Simulation summary

a (001)-oriented sigma-phase Nb2Al surface (outermost layer half a plane of Nb, subsurface Nb6Al5) was studied in DFT-r2SCAN, where its mean tensile surface stress (τ11 + τ22)/2 equals 2.4 N/m. Within r2SCAN+rVV10 with HSE06 band edges, a Li_Mg center in Mg4Te3S (Pmn21, no. 31) (site multiplicity 4, Wyckoff letter b, coordinates 0.23, 0.68, 0.0) (remark: further charges may be stable) is found to have a (0/1-) defect level above the top of the valence band of 0.93 eV and a (0/1-) defect level below the bottom of the conduction band of 2.41 eV. Within r2SCAN with HSE06 band edges, a vanadium-on-Zn antisite defect in brannerite-type ZnV2O6 (at the allowed chemical potentials that minimize its formation energy) is found to have a formation energy at the VBM for charge state +3 of -5.68 eV, a formation energy at the VBM for charge state +2 of -4.01 eV, a formation energy at the VBM for charge state +1 of -2.04 eV and a formation energy at the VBM for charge state 0 of 0.83 eV. A Cu_i center in TeO3 (R-3c, no. 167) (in equilibrium with the host's decomposition products) was studied in r2SCAN with HSE06 band edges (remark: further charges may be stable), where its formation energy at the VBM for charge state +3 equals -4.54 eV, its formation energy at the VBM for charge state +2 equals -3.28 eV and its formation energy at the VBM for charge state +1 equals -0.85 eV. Within DFT-r2SCAN, a (111)-oriented BaIrP surface (P213, no. 198) (outermost layer Ir, subsurface 3 P and, on the other side, outermost layer Ba, subsurface P) is found to have an average surface energy of the two slab faces of 1.04 J/m^2 and a tensile surface stress averaged over both faces and all in-plane directions of 0.2 N/m. a (011)-oriented CuInTeS surface (I212121, no. 24) (outermost layer Cu, subsurface S and, on the other side, outermost layer Te, subsurface In) was studied in r2SCAN+rVV10, where its average surface energy of the two slab faces equals 0.49 J/m^2 and its tensile surface stress averaged over both faces and all in-plane directions equals -0.1 N/m. Co on Al's site in Sr3AlAs3 (Cmce) was studied in DFT-HSE06, where its (0/1-) defect level above the top of the valence band equals 0.40 eV and its (0/1-) defect level below the bottom of the conduction band equals 1.18 eV. A Mo_Nb center in BaNb2O6 (Pbam, no. 55) was studied in r2SCAN with HSE06 band edges, where its unpaired electron number in the q = +1 state equals 0.00, its unpaired electron number in the q = 0 state equals 1 and its unpaired electron number in the q = -1 state equals 2. A Mg_Ho center in Ba2Ho(BO3)2Cl (P21/m, no. 11) (at the allowed chemical potentials that minimize its formation energy) was studied in r2SCAN with HSE06 band edges (remark: further charges may be stable), where its formation energy at the VBM for charge state 0 equals 1.54 eV and its formation energy at the VBM for charge state -1 equals 3.03 eV. Within DFT-HSE06, the (0001) surface of InIrSe3 (R-3) (ending in 3 Se over Ir, from the bulk band edges) is found to have a conduction band minimum below the vacuum level of 5.58 eV. The N_O–v_Al center in θ-Al2O3 (C2/m, no. 12) was studied in PBE0 (remark: N_O–v_Al(+2) can rearrange into a lower defect; N_O–v_Al can rearrange into a lower defect; the host may rearrange around v_Al(+1)), where its association energy for N_O^1+ + v_Al^1+ ⇌ (N_O–v_Al)^2+ (energy released on pairing) equals 5.38 eV. Within DFT-r2SCAN, the (101) surface of TaRu (P4/mmm) (ending in TaRu over TaRu) is found to have a specific surface energy of 2.13 J/m^2. a (01-12)-oriented Ta6Zn7 surface (R-3m, no. 166) (outermost layer TaZn2, subsurface Ta) was studied in DFT-r2SCAN, where its outward displacement of the outermost Zn atoms relative to the slab centre equals 0.03 Å and its outward displacement of the outermost Ta atoms relative to the slab centre equals -0.23 Å. a (10-10)-oriented Ca3As2 surface (P-3m1, no. 164) (outermost layer half a plane of Ca, subsurface CaAs, from the bulk band edges) was studied in r2SCAN+rVV10, where its conduction band minimum below the vacuum level equals 1.83 eV. a (010)-oriented perovskite NaMgF3 surface (Pnma, no. 62) (outermost layer NaF, subsurface F, from the bulk band edges) was studied in DFT-HSE06, where its ionization potential equals 9.20 eV. Within DFT-r2SCAN, the (110) surface of Nb5Si3 (I4/mcm) (ending in 2 Nb over Si and, on the other side, ending in Nb2Si2 over 2 Nb) is found to have an average surface energy of the two slab faces of 2.62 J/m^2 and a tensile surface stress averaged over both faces and all in-plane directions of 2.8 N/m. Within DFT-HSE06, a Bi_i center in Bi2O3 (P21/c, no. 14) is found to have a (5+/3+) defect level above the top of the valence band of 0.56 eV, a (5+/3+) defect level below the bottom of the conduction band of 2.78 eV, a (3+/1+) defect level above the top of the valence band of 1.74 eV and a (3+/1+) defect level below the bottom of the conduction band of 1.59 eV. A v_Sr center in Sr4RhTaO8 (Cmmm, no. 65) (on the 4j site with fractional coordinates 0, 0.15, 0.5) was studied in DFT-HSE06 (remark: further charges may be stable), where its (1-/2-) defect level above the top of the valence band equals 0.82 eV and its (1-/2-) defect level below the bottom of the conduction band equals 2.68 eV. F migration by the vacancy mechanism in HfSiO4 (zircon-type, on O's site, paired with a vacancy of O, charge +3) was studied in RPA+ on r2SCAN's orbitals (remark: The guest and the vacancy have formal charges of one sign, so they may repel, and be kept together only by the definition; The r2SCAN search in 324 sites also met a path whose top is at only about 1.7 eV; this method missed its lab check), where its activation energy for 3D migration equals 2.39 eV. Within r2SCAN with HSE06 band edges, a F_S center in Cu2InGaS4 (I-4, no. 82) (remark: further charges may be stable) is found to have a (1+/1-) defect level above the top of the valence band of 1.25 eV and a (1+/1-) defect level below the bottom of the conduction band of 0.42 eV. A Fe_Ge center in Ba2GeO4 (P21/c, no. 14) was studied in r2SCAN with HSE06 band edges (remark: further charges may be stable), where its unpaired electron number in the q = +2 state equals 2, its unpaired electron number in the q = +1 state equals 3, its unpaired electron number in the q = 0 state equals 4, its unpaired electron number in the q = -1 state equals 5 and its unpaired electron number in the q = -2 state equals 4. A Fe_Ge center in Ba2GeTe2Se2 (P21/m, no. 11) (at the allowed chemical potentials that minimize its formation energy) was studied in r2SCAN+rVV10 with HSE06 band edges, where its formation energy at the VBM for charge state +1 equals 0.50 eV, its formation energy at the VBM for charge state 0 equals 0.38 eV, its formation energy at the VBM for charge state -1 equals 0.94 eV and its formation energy at the VBM for charge state -4 equals 6.00 eV. Ni on Ge's site in CdGeAsP (Cc) was studied in r2SCAN with HSE06 band edges, where its ZPL (h⁺ capture at q = -2) equals 0.79 eV, its reorganization energy for hole capture by the q = -2 defect equals 0.14 eV, its mean phonon energy ħω for hole capture at q = -2 equals 22 meV, its lower bound on the HR factor for hole capture at charge -2 equals 6.3, its classical barrier for nonradiative hole capture in charge state -2 equals 0.77 eV and its peak photon energy emitted if hole capture by the -2 charge state is radiative equals 0.65 eV. Within DFT-HSE06, the Hf_Si–v_Si center in β-Si3N4 (remark: the host may rearrange around Hf_Si–v_Si(-2); Hf_Si–v_Si can rearrange into a lower defect; v_Si can rearrange into a lower defect) is found to have an association energy for Hf_Si^0 + v_Si^2- ⇌ (Hf_Si–v_Si)^2- (energy released on pairing) of 1.54 eV.